First-principles data

compound & symmetry & theory & ρλ product along the least favorable axis [×10⁻¹⁶ Ω m²] \\
\hline
ZnPt$_2$Ca$_8$ & #8 & DFT-r2SCAN & 34.7 \\
ZnAg$_3$Ca$_2$ & #69 & DFT-r2SCAN & 16.7 \\